Relaxed structures from a DFT study of a neutral Bi atom on Sb's site in clean AlSb(110)

They can include metastable forms and reference structures, such as a clean host or a free molecule. Learned potentials proposed many of the starting structures, and made any amorphous part.

A slab (Al54BiH12Sb53), relaxed in r2SCAN+rVV10 with the first 24 atoms held:
120
Lattice="13.0637 0 0 0 12.3166 0 0 0 32.5" pbc="T T F"
H 2.177 3.626 6
H 6.532 3.626 6
H 10.886 3.626 6
H 2.177 9.784 6
H 6.532 9.784 6
H 10.886 9.784 6
H 0 0.912 6.114
H 4.355 0.912 6.114
H 8.709 0.912 6.114
H 0 7.071 6.114
H 4.355 7.071 6.114
H 8.709 7.071 6.114
Al 0 0 7.404
Al 4.355 0 7.404
Al 8.709 0 7.404
Sb 2.177 4.619 7.404
Sb 6.532 4.619 7.404
Sb 10.886 4.619 7.404
Al 0 6.158 7.404
Al 4.355 6.158 7.404
Al 8.709 6.158 7.404
Sb 2.177 10.777 7.404
Sb 6.532 10.777 7.404
Sb 10.886 10.777 7.404
Al 2.177 2.994 9.537
Al 6.532 2.994 9.537
Al 10.886 2.994 9.537
Al 2.177 9.152 9.537
Al 6.532 9.152 9.537
Al 10.887 9.152 9.537
Sb 0 1.457 9.615
Sb 4.354 1.457 9.615
Sb 8.709 1.457 9.614
Sb 0 7.615 9.615
Sb 4.354 7.615 9.615
Sb 8.709 7.615 9.614
Sb 2.177 4.529 11.732
Sb 6.532 4.529 11.731
Sb 10.886 4.529 11.731
Sb 2.177 10.687 11.731
Sb 6.532 10.687 11.73
Sb 10.886 10.687 11.73
Al 0 6.067 11.772
Al 4.354 6.068 11.772
Al 8.709 6.068 11.771
Al 0 12.226 11.772
Al 4.354 12.226 11.772
Al 8.709 12.226 11.771
Sb 0 1.454 13.937
Sb 4.354 1.454 13.937
Sb 8.709 1.454 13.936
Al 2.177 2.994 13.92
Al 6.532 2.993 13.918
Al 10.887 2.993 13.918
Sb 0 7.612 13.937
Sb 4.354 7.612 13.937
Sb 8.709 7.612 13.936
Al 2.177 9.152 13.919
Al 6.532 9.152 13.918
Al 10.887 9.152 13.918
Sb 2.177 4.528 16.109
Sb 6.532 4.528 16.105
Sb 10.886 4.529 16.105
Al 0 6.068 16.105
Al 4.354 6.068 16.105
Al 8.709 6.068 16.104
Sb 2.177 10.687 16.106
Sb 6.532 10.687 16.104
Sb 10.887 10.687 16.104
Al 0 12.227 16.106
Al 4.354 12.227 16.106
Al 8.709 12.226 16.104
Sb 0 1.457 18.273
Sb 4.354 1.457 18.273
Sb 8.709 1.457 18.27
Al 2.177 2.998 18.301
Al 6.532 2.997 18.295
Al 10.886 2.998 18.295
Sb 0 7.616 18.271
Sb 4.354 7.615 18.271
Sb 8.709 7.615 18.27
Al 2.177 9.156 18.296
Al 6.532 9.156 18.294
Al 10.886 9.156 18.294
Al 4.357 6.074 20.438
Al 8.709 6.074 20.437
Al 13.061 6.074 20.438
Al -0.001 12.23 20.439
Al 4.355 12.23 20.439
Al 8.709 12.232 20.437
Sb 2.177 4.525 20.496
Sb 6.533 4.52 20.491
Sb 10.886 4.52 20.49
Sb 2.177 10.677 20.493
Sb 6.533 10.679 20.488
Sb 10.885 10.679 20.488
Sb 0.001 1.487 22.611
Sb 4.354 1.487 22.611
Sb 8.709 1.485 22.61
Sb 4.357 7.641 22.611
Sb 8.709 7.644 22.609
Sb 13.061 7.641 22.611
Al 2.177 3.041 22.743
Al 6.532 3.038 22.74
Al 10.886 3.038 22.74
Al 2.177 9.19 22.741
Al 6.532 9.195 22.736
Al 10.886 9.195 22.736
Al 4.373 5.62 24.306
Al 8.709 5.607 24.281
Al 13.045 5.62 24.306
Al 0 11.764 24.28
Al 4.355 11.764 24.279
Al 8.709 11.765 24.282
Sb 6.544 4.339 25.086
Sb 10.874 4.339 25.086
Sb 2.177 10.499 25.082
Sb 6.532 10.498 25.081
Sb 10.886 10.498 25.081
Bi 2.177 4.301 25.213

A slab (Al54BiH12Sb53), relaxed in r2SCAN+rVV10 with the first 24 atoms held:
120
Lattice="13.0637 0 0 0 12.3166 0 0 0 32.5" pbc="T T F"
H 2.177 3.626 6
H 6.532 3.626 6
H 10.886 3.626 6
H 2.177 9.784 6
H 6.532 9.784 6
H 10.886 9.784 6
H 0 0.912 6.114
H 4.355 0.912 6.114
H 8.709 0.912 6.114
H 0 7.071 6.114
H 4.355 7.071 6.114
H 8.709 7.071 6.114
Al 0 0 7.404
Al 4.355 0 7.404
Al 8.709 0 7.404
Sb 2.177 4.619 7.404
Sb 6.532 4.619 7.404
Sb 10.886 4.619 7.404
Al 0 6.158 7.404
Al 4.355 6.158 7.404
Al 8.709 6.158 7.404
Sb 2.177 10.777 7.404
Sb 6.532 10.777 7.404
Sb 10.886 10.777 7.404
Al 2.177 2.994 9.537
Al 6.532 2.994 9.537
Al 10.886 2.994 9.537
Al 2.177 9.152 9.537
Al 6.532 9.152 9.537
Al 10.886 9.152 9.537
Sb 0 1.457 9.614
Sb 4.355 1.457 9.615
Sb 8.709 1.457 9.614
Sb 0 7.615 9.615
Sb 4.355 7.616 9.614
Sb 8.709 7.615 9.615
Sb 2.178 4.529 11.731
Sb 6.532 4.529 11.731
Sb 10.886 4.529 11.731
Sb 2.177 10.688 11.732
Sb 6.532 10.688 11.731
Sb 10.886 10.687 11.731
Al 0.001 6.067 11.772
Al 4.355 6.068 11.77
Al 8.709 6.067 11.772
Al 0 12.226 11.771
Al 4.355 12.226 11.772
Al 8.709 12.226 11.771
Sb 0 1.454 13.936
Sb 4.355 1.454 13.938
Sb 8.709 1.454 13.936
Al 2.177 2.993 13.919
Al 6.532 2.993 13.919
Al 10.887 2.994 13.919
Sb 0.001 7.613 13.937
Sb 4.355 7.613 13.934
Sb 8.708 7.613 13.937
Al 10.886 9.15 13.918
Al 2.178 9.153 13.92
Al 6.531 9.153 13.92
Sb 2.178 4.528 16.106
Sb 6.531 4.529 16.106
Sb 10.886 4.533 16.102
Al 0.002 6.069 16.106
Al 4.354 6.07 16.102
Al 8.707 6.07 16.106
Sb 2.178 10.687 16.109
Sb 6.532 10.686 16.109
Sb 10.887 10.684 16.104
Al 4.355 12.226 16.107
Al 8.711 12.225 16.102
Al 13.062 12.225 16.102
Sb 4.355 1.457 18.273
Sb 8.715 1.459 18.265
Sb 13.057 1.459 18.264
Al 2.173 2.993 18.295
Al 6.536 2.993 18.295
Al 10.886 3.006 18.293
Sb 0 7.616 18.274
Sb 4.354 7.614 18.271
Sb 8.709 7.616 18.274
Al 2.177 9.155 18.301
Al 6.531 9.155 18.301
Al 10.886 9.155 18.297
Al 0.002 6.078 20.443
Al 4.354 6.051 20.422
Al 8.707 6.078 20.443
Al 4.354 12.232 20.441
Al 8.716 12.235 20.43
Al 13.057 12.235 20.43
Sb 2.171 4.513 20.49
Sb 6.538 4.513 20.491
Sb 10.887 4.528 20.491
Sb 2.171 10.687 20.492
Sb 6.538 10.687 20.492
Sb 10.886 10.673 20.494
Sb 4.355 1.486 22.612
Sb 8.715 1.486 22.603
Sb 13.058 1.486 22.603
Sb 8.715 7.64 22.625
Sb 13.058 7.64 22.625
Al 2.173 3.031 22.74
Al 6.536 3.031 22.74
Al 10.886 3.042 22.736
Bi 4.355 7.651 22.652
Al 10.886 9.193 22.748
Al 2.13 9.239 22.761
Al 6.579 9.239 22.761
Al 0.003 5.601 24.299
Al 4.355 5.552 24.346
Al 8.706 5.601 24.299
Al 4.355 11.778 24.297
Al 8.716 11.786 24.298
Al 13.057 11.786 24.298
Sb 2.156 4.297 25.105
Sb 6.553 4.297 25.105
Sb 10.887 4.335 25.087
Sb 2.168 10.529 25.11
Sb 6.541 10.529 25.11
Sb 10.886 10.504 25.089

A slab (Al54BiH12Sb53), relaxed in r2SCAN+rVV10 with the first 24 atoms held:
120
Lattice="13.0637 0 0 0 12.3166 0 0 0 32.5" pbc="T T F"
H 2.177 3.626 6
H 6.532 3.626 6
H 10.886 3.626 6
H 2.177 9.784 6
H 6.532 9.784 6
H 10.886 9.784 6
H 0 0.912 6.114
H 4.355 0.912 6.114
H 8.709 0.912 6.114
H 0 7.071 6.114
H 4.355 7.071 6.114
H 8.709 7.071 6.114
Al 0 0 7.404
Al 4.355 0 7.404
Al 8.709 0 7.404
Sb 2.177 4.619 7.404
Sb 6.532 4.619 7.404
Sb 10.886 4.619 7.404
Al 0 6.158 7.404
Al 4.355 6.158 7.404
Al 8.709 6.158 7.404
Sb 2.177 10.777 7.404
Sb 6.532 10.777 7.404
Sb 10.886 10.777 7.404
Al 2.177 2.993 9.535
Al 6.531 2.993 9.537
Al 10.887 2.993 9.537
Al 2.177 9.153 9.538
Al 6.532 9.152 9.537
Al 10.886 9.152 9.537
Sb 0 1.456 9.615
Sb 4.355 1.456 9.615
Sb 8.709 1.457 9.615
Sb 0 7.616 9.615
Sb 4.355 7.616 9.615
Sb 8.709 7.615 9.615
Sb 2.177 4.53 11.726
Sb 6.531 4.529 11.73
Sb 10.888 4.529 11.73
Sb 2.177 10.687 11.732
Sb 6.532 10.687 11.731
Sb 10.886 10.687 11.731
Al 0 6.068 11.771
Al 4.354 6.068 11.772
Al 8.709 6.065 11.771
Al 0 12.226 11.773
Al 4.355 12.226 11.773
Al 8.709 12.227 11.772
Sb 0 1.454 13.939
Sb 4.354 1.454 13.939
Sb 8.709 1.458 13.935
Al 2.177 2.994 13.912
Al 6.531 2.995 13.919
Al 10.888 2.995 13.919
Sb 0 7.612 13.938
Sb 4.355 7.612 13.938
Sb 8.709 7.608 13.936
Al 6.534 9.149 13.917
Al 10.884 9.149 13.918
Al 2.177 9.151 13.921
Sb 2.177 4.53 16.096
Sb 6.533 4.529 16.108
Sb 10.885 4.53 16.108
Al 4.356 6.069 16.108
Al 8.709 6.071 16.11
Al 13.062 6.069 16.108
Sb 2.178 10.687 16.107
Sb 6.539 10.687 16.101
Sb 10.88 10.687 16.102
Al 4.36 12.22 16.103
Al 8.709 12.233 16.104
Al 13.059 12.22 16.103
Sb 4.362 1.446 18.27
Sb 13.056 1.446 18.27
Sb 8.709 1.458 18.275
Al 2.177 2.969 18.261
Al 6.532 2.999 18.298
Al 10.886 2.999 18.298
Sb 4.36 7.626 18.27
Sb 8.709 7.618 18.277
Sb 13.058 7.626 18.269
Al 2.177 9.159 18.3
Al 6.536 9.165 18.297
Al 10.882 9.165 18.298
Al 4.393 6.103 20.446
Al 8.709 6.073 20.444
Al 13.026 6.104 20.446
Al 0.002 12.233 20.448
Al 4.352 12.233 20.448
Al 8.709 12.234 20.444
Bi 2.177 4.509 20.514
Sb 6.539 4.518 20.497
Sb 10.879 4.518 20.497
Sb 2.177 10.679 20.498
Sb 6.532 10.681 20.5
Sb 10.886 10.682 20.5
Sb 4.362 1.472 22.634
Sb 8.709 1.485 22.62
Sb 13.057 1.472 22.635
Sb 8.709 7.645 22.617
Sb 4.362 7.654 22.628
Sb 13.056 7.654 22.628
Al 6.532 3.036 22.748
Al 10.886 3.036 22.748
Al 2.177 9.196 22.746
Al 2.177 3.002 22.82
Al 6.538 9.204 22.755
Al 10.88 9.204 22.756
Al 0.001 5.609 24.294
Al 4.354 5.609 24.294
Al 8.709 5.609 24.291
Al 4.364 11.75 24.305
Al 8.709 11.772 24.303
Al 13.054 11.75 24.305
Sb 6.532 4.343 25.09
Sb 10.887 4.343 25.09
Sb 2.177 4.36 25.13
Sb 2.177 10.492 25.095
Sb 6.543 10.493 25.108
Sb 10.875 10.493 25.108

A slab (Al54BiH12Sb53), relaxed in r2SCAN+rVV10 with the first 24 atoms held:
120
Lattice="13.0637 0 0 0 12.3166 0 0 0 32.5" pbc="T T F"
H 2.177 3.626 6
H 6.532 3.626 6
H 10.886 3.626 6
H 2.177 9.784 6
H 6.532 9.784 6
H 10.886 9.784 6
H 0 0.912 6.114
H 4.355 0.912 6.114
H 8.709 0.912 6.114
H 0 7.071 6.114
H 4.355 7.071 6.114
H 8.709 7.071 6.114
Al 0 0 7.404
Al 4.355 0 7.404
Al 8.709 0 7.404
Sb 2.177 4.619 7.404
Sb 6.532 4.619 7.404
Sb 10.886 4.619 7.404
Al 0 6.158 7.404
Al 4.355 6.158 7.404
Al 8.709 6.158 7.404
Sb 2.177 10.777 7.404
Sb 6.532 10.777 7.404
Sb 10.886 10.777 7.404
Al 2.177 2.994 9.537
Al 6.532 2.993 9.537
Al 10.886 2.994 9.538
Al 2.177 9.153 9.538
Al 6.532 9.153 9.538
Al 10.886 9.15 9.536
Sb 0 1.457 9.615
Sb 4.354 1.456 9.616
Sb 8.709 1.457 9.615
Sb 0.001 7.615 9.615
Sb 4.355 7.617 9.611
Sb 8.708 7.615 9.614
Sb 2.178 4.529 11.732
Sb 6.532 4.529 11.732
Sb 10.886 4.533 11.729
Sb 2.177 10.687 11.733
Sb 6.532 10.687 11.733
Sb 10.886 10.683 11.731
Al 0.001 6.069 11.772
Al 4.355 6.069 11.765
Al 8.708 6.069 11.772
Al 4.354 12.226 11.773
Al 8.711 12.224 11.771
Al 13.061 12.224 11.771
Sb 4.355 1.454 13.939
Sb 8.716 1.454 13.933
Sb 13.057 1.454 13.933
Al 2.172 2.987 13.916
Al 6.537 2.986 13.916
Al 10.886 3.001 13.918
Sb 0 7.613 13.939
Sb 4.355 7.613 13.928
Sb 8.71 7.613 13.939
Al 2.176 9.153 13.922
Al 6.533 9.152 13.922
Al 10.886 9.153 13.923
Sb 2.169 4.516 16.104
Sb 6.54 4.516 16.104
Sb 10.886 4.531 16.11
Al 4.355 6.036 16.068
Al 0 6.07 16.108
Al 8.708 6.07 16.108
Sb 2.171 10.699 16.103
Sb 6.539 10.699 16.103
Sb 10.886 10.688 16.111
Al 4.355 12.23 16.11
Al 8.715 12.236 16.106
Al 13.058 12.236 16.106
Sb 4.355 1.458 18.279
Sb 8.711 1.458 18.28
Sb 13.062 1.459 18.28
Al 2.177 2.997 18.304
Al 6.532 2.997 18.305
Al 10.886 3.002 18.304
Bi 4.354 7.614 18.281
Sb 8.717 7.613 18.279
Sb 13.056 7.613 18.278
Al 2.136 9.19 18.305
Al 6.572 9.19 18.305
Al 10.886 9.156 18.303
Al 0.001 6.074 20.449
Al 8.708 6.074 20.449
Al 4.355 12.236 20.449
Sb 2.169 4.507 20.51
Sb 6.541 4.508 20.511
Sb 10.887 4.522 20.502
Al 4.355 6.043 20.497
Sb 2.17 10.692 20.509
Sb 6.539 10.692 20.509
Sb 10.886 10.68 20.5
Al 8.715 12.241 20.455
Al 13.057 12.242 20.454
Sb 4.355 1.485 22.626
Sb 8.718 1.483 22.634
Sb 13.055 1.483 22.634
Sb 0 7.644 22.622
Sb 4.355 7.646 22.645
Sb 8.709 7.644 22.622
Al 10.886 9.195 22.748
Al 2.171 3.028 22.759
Al 6.538 3.028 22.759
Al 10.886 3.044 22.757
Al 2.175 9.197 22.752
Al 6.534 9.197 22.752
Al 0.001 5.611 24.299
Al 4.355 5.608 24.312
Al 8.708 5.611 24.299
Al 4.355 11.764 24.298
Al 8.714 11.76 24.302
Al 13.059 11.76 24.302
Sb 2.175 4.339 25.099
Sb 6.535 4.339 25.1
Sb 10.886 4.349 25.101
Sb 2.177 10.499 25.098
Sb 6.532 10.498 25.098
Sb 10.886 10.486 25.1

A slab (Al54BiH12Sb53), relaxed in r2SCAN+rVV10 with the first 24 atoms held:
120
Lattice="13.0637 0 0 0 12.3166 0 0 0 32.5" pbc="T T F"
H 2.177 3.626 6
H 6.532 3.626 6
H 10.886 3.626 6
H 2.177 9.784 6
H 6.532 9.784 6
H 10.886 9.784 6
H 0 0.912 6.114
H 4.355 0.912 6.114
H 8.709 0.912 6.114
H 0 7.071 6.114
H 4.355 7.071 6.114
H 8.709 7.071 6.114
Al 0 0 7.404
Al 4.355 0 7.404
Al 8.709 0 7.404
Sb 2.177 4.619 7.404
Sb 6.532 4.619 7.404
Sb 10.886 4.619 7.404
Al 0 6.158 7.404
Al 4.355 6.158 7.404
Al 8.709 6.158 7.404
Sb 2.177 10.777 7.404
Sb 6.532 10.777 7.404
Sb 10.886 10.777 7.404
Al 2.173 2.988 9.534
Al 6.536 2.989 9.534
Al 10.886 2.999 9.538
Al 2.175 9.153 9.539
Al 6.534 9.153 9.539
Al 10.886 9.154 9.54
Sb 4.355 1.457 9.615
Sb 8.715 1.458 9.612
Sb 13.058 1.458 9.612
Sb -0.001 7.615 9.616
Sb 4.355 7.618 9.61
Sb 8.71 7.615 9.616
Sb 2.169 4.518 11.729
Sb 6.54 4.518 11.729
Sb 10.886 4.531 11.736
Al 4.355 6.039 11.74
Sb 2.171 10.699 11.727
Sb 6.538 10.699 11.727
Sb 10.886 10.688 11.736
Al 0 6.07 11.775
Al 8.709 6.07 11.775
Al 4.355 12.229 11.776
Al 8.715 12.234 11.773
Al 13.058 12.234 11.773
Sb 4.355 1.454 13.944
Sb 8.711 1.456 13.945
Sb 13.062 1.455 13.945
Al 2.177 2.993 13.926
Al 6.532 2.993 13.926
Al 10.887 2.998 13.927
Sb 8.717 7.611 13.945
Sb 13.056 7.611 13.945
Al 2.137 9.186 13.926
Al 6.572 9.186 13.926
Al 10.886 9.152 13.926
Bi 4.354 7.613 13.951
Sb 2.169 4.517 16.123
Sb 6.54 4.517 16.123
Sb 10.886 4.531 16.116
Al 0 6.07 16.117
Al 8.709 6.07 16.117
Sb 2.171 10.7 16.124
Sb 6.539 10.699 16.123
Sb 10.887 10.688 16.115
Al 4.355 12.23 16.115
Al 8.715 12.236 16.121
Al 13.058 12.236 16.121
Al 4.355 6.037 16.163
Sb 4.355 1.457 18.285
Sb 8.716 1.458 18.293
Sb 13.056 1.458 18.293
Al 2.172 2.991 18.315
Al 6.537 2.991 18.315
Al 10.886 3.006 18.312
Sb -0.001 7.616 18.284
Sb 4.354 7.616 18.301
Sb 8.709 7.616 18.284
Al 2.176 9.157 18.308
Al 6.533 9.157 18.308
Al 10.886 9.158 18.307
Sb 2.177 4.521 20.506
Sb 6.532 4.521 20.506
Sb 10.887 4.526 20.507
Al 0.001 6.076 20.453
Al 4.354 6.075 20.467
Al 8.708 6.076 20.453
Sb 2.177 10.678 20.505
Sb 6.532 10.678 20.505
Sb 10.886 10.673 20.507
Al 4.354 12.231 20.451
Al 8.711 12.228 20.456
Al 13.061 12.228 20.456
Sb -0.001 1.485 22.627
Sb 4.354 1.485 22.624
Sb 8.71 1.485 22.627
Sb 0.001 7.643 22.629
Sb 4.355 7.644 22.641
Sb 8.708 7.643 22.629
Al 2.176 3.036 22.753
Al 6.532 3.036 22.753
Al 10.886 3.037 22.753
Al 2.177 9.196 22.756
Al 6.532 9.196 22.756
Al 10.886 9.192 22.756
Al 0.001 5.605 24.301
Al 4.355 5.604 24.308
Al 8.708 5.605 24.301
Al -0.001 11.766 24.301
Al 4.355 11.767 24.299
Al 8.71 11.766 24.301
Sb 2.176 4.336 25.1
Sb 6.533 4.336 25.101
Sb 10.886 4.339 25.099
Sb 2.177 10.502 25.1
Sb 6.532 10.501 25.1
Sb 10.886 10.498 25.099
